Computed values

compound; space group; system; theory; remark; specific surface energy [J m⁻²]
Ge3 O8 Pt1 (110); P-42_1m; -; DFT (PBEsol); -; 1.16
Hf9 S24 Sc4 (001); C2/m; -; r2SCAN+rVV10; may be polar; 0.38
Ca1 Cs2 H5 Na1 (211); I4mm; -; r2SCAN+rVV10; -; 0.32
B2 Ni7 Sc3 (10-14); R-3m; NM calculation; DFT (r2SCAN); -; 2.10
Cr1 O48 Ta16 Zn7 (001); Cmmm; -; DFT (r2SCAN); -; 1.40
columbite NiNb2O6 (010); -; -; r2SCAN+U; -; 1.09
In2 Sn4 Te1 (0001); P-3m1; -; DFT (r2SCAN); -; 0.06
Hf6N5; C2/m; (131) surface; DFT (r2SCAN); -; 1.63
In1 Li1 Mg6 Te8 (100); Imm2; -; r2SCAN+rVV10; -; 0.45
LiMgMnIn13GaAs16; P1; (10-1) surface; r2SCAN+rVV10; -; 0.69
Hf3 O8 Si1 (100); I-42m; -; DFT (r2SCAN); -; 1.53
Cd2 Ge1 O6 Ti1 (010); P2_1/c; -; DFT (r2SCAN); -; 1.01
Ga2 Mg3 O18 Te4 (01-11); P321; -; DFT (r2SCAN); may be polar; 1.26
MgPd4; P213; (210) surface; DFT (r2SCAN); -; 1.50
Be2 Co1 Cu1 (110); P4/mmm; -; DFT (r2SCAN); -; 2.46
Ga16 In7 La1 N24 (13-1); Pm; -; DFT (r2SCAN); -; 1.61